Simulation summary

GaAlFe2La4C2 (space group I4/mmm)
functional: vdW-DF-C09
remark: doubtful: it includes the strain energy of another functional's geometry
energy of mixing from La2FeGaC and La2FeAlC in the P4/mmm structure: 1.515 meV/atom